Formula & Space group & Method & Bulk modulus [GPa] \\
\hline
TlAg$_7$Se & #139 & r²SCAN+rVV10 & 67 \\